Simulation summary

Task: estimate the rev-vdW-DF2//r2SCAN+rVV10 result for the etch step (*O)2SiF2 + H2O(g) → (*O)SiF2(OH) + *OH (H2O breaking the Si-O back bond) on α-quartz SiO2(0001) slab terminated with 9.7 fluorine atoms per nm² (simulation box with 1.44 nm² in-plane area) (remark: r2SCAN+rVV10 missed its lab check on barriers; a higher saddle may lie on the way).
Answer: Ea (from the adsorbed state) 1.06 eV, energy of the transition state with respect to the infinitely separated reactants 0.78 eV and reverse activation barrier 0.93 eV

Task: estimate the HSE06 on r2SCAN+rVV10 geometries result for polar orthorhombic Hf0.5Zr0.5O2 with Ti substituting for 6.25% of the cations (biaxially strained (+1%) (001) film, single Hf15Zr15Ti2O64 SQS, coherent polarization reversal by exchange of the polar and nonpolar spacer layers) (remark: not checked against measurements; may be too low, as this method's own top may lie elsewhere).
Answer: ferroelectric switching barrier 16.6 meV per formula unit

Task: estimate the r2SCAN + one-dimensional multiphonon theory with HSE06 coupling result for an antimony substitutional on gallium in InGaZnO4 in P2/m, no. 10 (no cation disorder, net spin moment per supercell 0 μB in charge state +2 and 1 μB in charge state +1) (remark: one charge is never the lowest (negative U); from an extrapolated curve; other routes probably dominate; such values missed their lab check badly, and real capture can be far faster).
Answer: direct multiphonon-emission cross section for valence-band hole capture at 300 K, q = +1 2.5e-23 cm²

Task: estimate the rev-vdW-DF2 result for Ir–F bond scission in IrF* to give Ir* and F* on O-modified Ir(211) (11.0 O adatoms per nm²) (slab area 1.09 × 10⁻¹⁴ cm² per cell) (remark: the barrier may be too high, as the path starts above the reactants' lowest state; the layer rearranges into a higher form than its reference, and a lower one may exist; the search may have missed a lower arrangement of the layer).
Answer: stretched Ir-F bond length in the TS geometry (bond breaking) 2.91 angstrom, modulus of the imaginary harmonic frequency of the transition structure on a rigid slab 79 cm⁻¹, net Bader charge on the adsorbate in the activated complex 0.24 e and E_ZPE(TS) − E_ZPE(IS) 0.00 eV

Q: What does optB86b-vdW on r2SCAN geometries give for Mn migration by the vacancy mechanism in WC in P-6m2 (on W's site, paired with a vacancy of W) (remark: not checked against measurements)?
A: The solute–vacancy binding enthalpy at 0 K (positive when the pair is bound) is 0.11 eV.

Task: estimate the B3LYP-D4/C-PCM result for the aqueous cleavage of the Si-C bond of Si(OH)3-CH2Cl (a cluster model of a low-k film, as made or after a plasma) by water (in neat water with 3 additional explicit waters, associative route) (remark: this method missed its lab check).
Answer: Gibbs free energy at 25 °C of the upper point relative to the lower point (points taken from the ωB97M-V barrier) 173.8 kJ mol⁻¹

Q: What does r2SCAN ΔSCF on r2SCAN+rVV10 geometries give for a surface Hf atom (bonded to 6 O, and to O of the adsorbate; 3.2 Å below the adsorbate-free surface's top heavy atom) beside intact adsorbed acetylacetone (enol) on a-HfO2 with OH coverage of 6.7 nm⁻² (θ = 0.84 nm⁻²) (remark: its lab check passed, but had no case like this; one small patch, and a learned potential made the glass; its calibration, in a metal, may not carry over; less sure for a transition metal in a compound)?
A: The Hf 4f7/2 binding energy (referenced to the vacuum level of the adsorbate-free surface, calibrated to one measured line) is 20.85 eV.

Task: estimate the rev-vdW-DF2 result for BI3 adsorbed on Mo(321) (remark: an adsorbate has partly split; some starts fell apart, so it may be short-lived).
Answer: zero-point energy change on adsorption (ΔZPE) -0.04 eV, adsorbate net charge from Bader charge analysis -0.88 e, adsorption-induced work function shift Δφ for a surface area of 1.11 nm² per adsorbate -0.11 eV and highest adsorbate normal-mode frequency (harmonic approximation) 265 cm⁻¹